| Compound | Space group | System | Functional | Remark | E_surf [J m-2] |
|---|---|---|---|---|---|
| Ti2Pd2Ag | P4/mbm | (100) facet, 3.7 Å film | r2SCAN+D3(BJ)-ATM | - | 1.9 |
| Mg4Pd5Bi | P4/mmm | (110) facet, 9.1 Å film | r2SCAN meta-GGA | - | 1.0 |
| Ta3Mo5 | I4/mmm | (100) facet, 11.2 Å film | DFT (PBEsol) | - | 3.1 |
| CaRhSi | P4/nmm | (100) facet, 14.3 Å film | DFT (PBEsol) | - | 1.3 |
| SrAg2Bi2 | P4/nmm | (100) facet, 7.1 Å film | MACE-MPA-0 (machine-learned potential) | - | 0.4 |
| Mg4ScSe5 | I4/mmm | (110) surface, 10.8 Å film | SOGGA | doubtful: it includes the strain energy of another functional's geometry | 0.5 |
| half-Heusler ZrPdGe | F-43m | (110) surface, 6.5 Å film | DFT (PBEsol) | - | 2.1 |
| GdCo2B2C | I4/mmm | (100) facet, 7.0 Å film | PET-OMat-S (machine-learned potential) | - | 2.1 |
| UPdGa | P-62m | (10-10) surface, 5.9 Å film | MACE-MPA-0 (machine-learned potential) | - | 1.5 |
| CaPtSi | Pnma | (010) facet, 8.7 Å film | r2SCAN-L | doubtful: it includes the strain energy of another functional's geometry | 1.0 |
| AuAsTe | C2/m | (100) facet, 11.5 Å film | DFT (PBEsol) | - | 0.5 |
| Li3NbO4 | I4/mmm | (100) facet, 6.1 Å film | DFT (PBEsol) | - | 0.8 |
| Pb5STe4 | C2/m | (010) surface, 4.5 Å film | r2SCAN meta-GGA | - | 0.2 |
| YPtP | P-6m2 | (11-20) facet, 6.1 Å film | WC | doubtful: it includes the strain energy of another functional's geometry | 1.6 |
| SrRu2Ge2 | I4/mmm | (100) facet, 8.6 Å film | DFT-LDA | - | 1.9 |
| InAlPSb | P2_1/m | (010) facet, 9.9 Å film | HSE06 hybrid DFT | doubtful: it includes the strain energy of another functional's geometry | 0.4 |
| LaSc5Al4 | P4/mmm | (101) facet, 13.2 Å film | r2SCAN+SOC | doubtful: it includes the strain energy of another functional's geometry | 1.4 |
| Cu2CdGeSeTe3 | Cm | (010) surface, 12.8 Å film | HSE06 hybrid DFT | - | 0.4 |
| SrCuSn2 | Cmcm | (001) facet, 9.0 Å film | HSEsol | doubtful: it includes the strain energy of another functional's geometry | 0.8 |
| Pd2AuSn4 | C2/m | (110) facet, 3.7 Å film | vdW-DF-cx | doubtful: it includes the strain energy of another functional's geometry | 0.9 |
| Zr4CoPd | P4/mcc | (101) facet, 8.2 Å film | EAM (force field) | - | 1.7 |
| AgCu2 | I4/mmm | (110) facet, 3.8 Å film | EAM (force field) | - | 1.2 |
| Cu3Al5 | C2/m | (100) surface, 4.6 Å film | DFT (PBEsol) | - | 1.2 |
| Hf2MnRh | P4/mmm | (110) facet, 8.9 Å film | DFT (PBEsol) | - | 2.4 |